r2SCAN gives Zn at the Σ7 (321)/[-111] symmetric tilt GB in bcc Mo (solute concentration at the boundary of 1 atom/0.93 nm²) (remark: only its sign was checked against measurements) a Δ(2γ_int) per solute atom in the Rice-Wang model, solute at its most stable site on either fracture surface (negative = embrittling) of -0.70 eV and a solute-induced change in work of separation, with the solute at its most stable site on either fracture surface of -0.12 J/m2. CCSD(T)//ωB97X-D3(BJ) gives the gas-phase ion-pair formation e⁻ + 1-C6H12 → nPr⁺ (rearranged) + allyl⁻ + e⁻ (parent molecule: 1-hexene, allyl: allyl radical) (remark: not checked against measurements) a 0 K thermochemical limit for the reaction of 9.97 eV. transition-state theory on optB88-vdW//r²SCAN+rVV10 (no better than guessing on published processes) gives the initial uptake of tetraisopropoxohafnium after the inhibitor bis(dimethylamino)dimethylsilane (100 Pa; a full layer wherever it stays) on clean W(110) vs. amorphous SiO2 with 4.1 OH/nm² (10 Pa precursor partial pressure) (remark: r2SCAN+rVV10 missed its lab check on sticking probabilities; first steps on ideal surfaces, not a film's selectivity; one patch of a glass that a learned potential made; the slab has a lower form; this approach missed its lab check on selectivity; uptake on SiO2 may be too high; uptake on W(110) may be too high) a log10 of the uptake rate ratio of W(110) to SiO2 at 150 °C of -10.1, a log10 of the uptake rate ratio of W(110) to SiO2 at 250 °C of -8.4 and a log10 of the uptake rate ratio of W(110) to SiO2 at 350 °C of -7.3. LDA on r²SCAN+rVV10 geometries predicts that a free-standing (101) film of 5 cation layers cut from tetragonal (P42/nmc) HfO2 (indexed on a 3.6 × 3.6 × 5.2 Å cell, with 1 HF taken up on each face per 45 Å² cell) (remark: not checked against measurements) has a surface energy σ (mean of both faces, relative to the crystal and free HF at 0 K) of 0.54 J/m2, a ΔE vs. bulk m-phase (P21/c) and free HF at 0 K of 265.7 meV per cation, an E(parent bulk) − E(monoclinic P21/c bulk) of 114.6 meV per cation and an average adsorption energy E_ads per HF molecule, referenced to the clean slab (negative if favourable) of -2.610 eV. ωB97M-V//ωB97X-D3(BJ) predicts that the gas-phase dissociation GeH2 → GeH + H (remark: not checked against measurements) has a 0 K bond dissociation energy of 2.90 eV. r2SCAN gives an O atom (bonded to 2 In and 1 Ga; 2.83 Å from the defect) (the lower in shift of 2 such) at an O vacancy (charge 0; the missing O was bonded to 3 In and 1 Ga; nearest metals In at 1.7 Å, In at 2.0 Å, Ga at 2.2 Å, In at 2.7 Å and Ga at 3.3 Å) in amorphous oxide of In and Ga in the atomic ratio 2:1 (remark: not checked against measurements; a learned potential made the glass; includes a lasting rearrangement of the glass; with the core hole its sign may differ) an initial-state O 1s core-level binding energy shift relative to the O average in the defect-free film of -0.10 eV and a change in the atom's initial-state O 1s binding energy on introducing the defect of 0.06 eV. HSE06 predicts that Al substituting for Ru in an amorphous SiO2 capacitor with Ru(0001) electrodes and 1.1 additional O atoms per nm² (outermost electrode layer at interface 1, site coordinated by 1 O + 9 Ru, 10.5×10¹³ cm⁻²) (remark: one site in one model; run without spin; only its sign was checked against measurements) has an electron barrier shift (positive for an increase in effective work function) of -0.09 eV. RPBE//r²SCAN+rVV10 gives the reaction O-H* + AlH3(NEtMe2) → O-AlH2(NEtMe2)* + H2 (first ligand exchange) on hydroxylated α-Al2O3(0001), with 15.3 bridging OH per nm² (1.37 nm² cell) (remark: not checked against measurements) an energy of adsorption before reaction, with negative values for bound states of -0.20 eV, a reaction energy after desorption of the gaseous product, relative to the separated reactants of -0.19 eV, an energy of reaction from isolated reactants to isolated products, at the best site identified of -0.57 eV, an E_rxn with the gaseous product still adsorbed, relative to the separated reactants of -0.15 eV and an energy cost of desorbing the gaseous product from the surface of -0.04 eV. ωB97M-V//ωB97X-D3(BJ) predicts that the gas-phase dissociation tBu-dad⁻ → (CH3)3CNCH⁻ + (CH3)3CNCH (parent molecule: 1,4-di-tert-butyl-1,4-diazabutadiene) (remark: not checked against measurements) has a dissociation energy at 0 K of 3.37 eV. PBE0-D3(BJ)//ωB97X-D3(BJ) predicts that gaseous ScBr (name: scandium monobromide) (remark: not checked against measurements) has a vertical electron detachment energy of the anion of 1.17 eV. ωB97M-V/SMD//B3LYP-D4 predicts that the fifth transition state in the aqueous cleavage of the Si-N bond of Si(NHSiH3)2F-NHSiH3 (a cluster model of silicon nitride) by HF with HCl (3 further explicit waters, etchant at 1 mol/L, its parts already together, associative path; at this point: 2 H transfers) has a Wiberg index of the scissile Si–N bond to the leaving group of 0.44, a charge of the central Si in Knizia's intrinsic atomic orbital scheme of 1.81 e and a partial charge on the leaving nitrogen from intrinsic atomic orbital analysis of -0.91 e. scalar-relativistic CCSD(T) predicts that a two-atom system of uncharged S and Fe in free space (lowest state found, referenced to the free atoms) (remark: not checked against measurements) has a pair potential V(r) at r = 0.5 Å of 823.0 eV, a pair potential V(r) at r = 0.6 Å of 477.5 eV, a pair potential V(r) at r = 0.7 Å of 279.5 eV, a pair potential V(r) at r = 0.8 Å of 158.8 eV, a pair potential V(r) at r = 0.9 Å of 92.86 eV and a pair potential V(r) at r = 1 Å of 56.73 eV. B3LYP-D4/C-PCM predicts that the first transition state in the aqueous cleavage of the Si-Si bond of Si(SiH3)(OH)F-SiH3 (a cluster model of silicon) by water (3 further explicit waters, in pure water, associative path; at this point: Si-O forms and 2 H transfers) has a d(Si–Si) for the bond to the leaving group of 2.362 Å, an abs(ν_imag) of 559 cm^-1, a Si···O distance for the bond being formed of 1.819 Å and an angle between the incoming and leaving groups at the reaction center of 95 °. transition-state theory on RPBE with PBEsol's prefactor predicts that an isolated Cu adatom on Cu(111) with 0.25 ML of W substituted into the surface layer (remark: not checked against measurements; the added element's arrangement is assumed; only a scale, as the barrier is under 3 kT) has a rate constant k_hop(400 °C) per path, easiest direction of 1.4e+11 s⁻¹. r²SCAN-D4//ωB97X-D3(BJ) predicts that the reaction CH2SH(g) → H2CS(g) + H(g) (parent molecule: sulfanylmethyl radical) (remark: not checked against measurements) has a 0 K bond dissociation energy of 2.09 eV. r²SCAN molecular dynamics gives one impact of a neutral 5 eV Ar atom on (0001) facet of a graphite crystal (projectile launched 60° from the normal, aimed to miss one top-layer carbon atom by 1.79 Å and another by 1.37 Å, 0 K substrate, depths taken from the highest host atom, negative above it) (remark: one trajectory, not a mean) a projectile depth d(t = 1.3 fs) of -3.42 Å, a projectile depth d(t = 15.6 fs) of -3.07 Å, a projectile depth d(t = 28.6 fs) of -2.76 Å, a projectile depth d(t = 41.6 fs) of -2.49 Å, a projectile depth d(t = 57.2 fs) of -2.29 Å and a projectile depth d(t = 59.8 fs) of -2.27 Å. PBEsol predicts that the band of the symmetric C-H stretch of CH3 bonded to O (2 modes per cell) at the reacting site after the step Si-H* + Si(nPr)(OMe)3 → Si-Si(nPr)(OMe)2* + MeOH on H-passivated Si(100)-2×1 surface made up of H–Si–Si–H dimers (cell covering 1.2 square nanometres) (remark: the product may have lower forms) has an intensity-weighted centroid of the harmonic frequencies of 2879 cm^-1. r²SCAN+rVV10 gives antipolar orthorhombic (Pbca) Hf0.5Zr0.5O2 doped with 12.5 cat.% Te (zero stress, one Hf14Zr14Te4O64 special quasirandom structure (SQS)) a volume per cation site of 34.02 Å³. r²SCAN-D4/SMD//B3LYP-D4 with no outer waters gives the aqueous conversion of [Pd(NH2OH)(OH)(H2O)2]⁺ (square planar, singlet, ligand bound by 1 amine N, protonated at O on N) to [Pd(NH2O)(H2O)2]⁺ (square planar, singlet, ligand bound by 1 O on N and 1 amine N) (balanced by liquid water; ligand, in any protonation state: hydroxylamine) (remark: not checked against measurements) a standard ΔG at 25 °C of 3.6 kJ/mol. r²SCAN+rVV10 with PBEsol's Born charges and ε∞ gives the 8-formula-unit SrTiO3 perovskite supercell with 4 Ba substituted for Sr (one quasi-random cell, (001) film clamped to the lattice of SrMoO3, space group Cc, pseudocubic axes a ≤ b, single domain at 0 K and fixed strain) (remark: this method missed its lab check; functionals disagree over twofold along one direction; for one orientation of the dopants; the cell is polar, so this may be a frozen ferroelectric's response; omits the quantum motion that keeps real SrTiO3 non-polar) a minimum principal static relative permittivity of 54.0, an intermediate principal component of the diagonalized static dielectric tensor of 103 and a largest principal static dielectric constant of 228. scalar-relativistic r²SCAN gives a two-atom system of uncharged Rb and Sn in free space (lowest state found, referenced to the free atoms) (remark: not checked against measurements) a pair potential V(r) at r = 2.2 Å of 2.887 eV, a pair potential V(r) at r = 2.4 Å of 0.999 eV, a pair potential V(r) at r = 2.6 Å of -0.260 eV and a pair potential V(r) at r = 2.8 Å of -0.984 eV. harmonic transition-state theory on r²SCAN+rVV10//rev-vdW-DF2 gives Ni(TMEDA)Cl2* conversion to Ni(TMEDA)Cl* by reaction with AlI3* (by-product AlClI3*) on the Al/Ni-terminated NiAl(110) slab (tmeda: tetramethylethylenediamine) (remark: the same calculation in rev-vdW-DF2 missed its lab check on barriers; an adsorbate has partly split; the saddle is mainly another motion than the bond's breaking; further bonds break past the saddle) a log10 of the backward rate constant in site⁻¹ s⁻¹ at 300 °C and unit coverages of 2.2. r²SCAN+rVV10//rev-vdW-DF2 gives Mo(NH2)F6_ads + H_ads → Mo(NH2)F5_ads + HF_ads on Mo2N(001) (β phase, Mo/N-terminated) (remark: the same calculation in rev-vdW-DF2 missed its lab check; may include the slab's own magnetism; only an estimate, as no saddle converged) an activation barrier with respect to the separately adsorbed reactants of 1.74 eV. r²SCAN-D4//ωB97X-D3(BJ) predicts that the gas-phase ligand-exchange reaction WCl6 + SiH2Cl2 → WHCl5 + SiHCl3 (remark: not checked against measurements) has a heat of reaction ΔH at 298 K of 6.8 kJ/mol.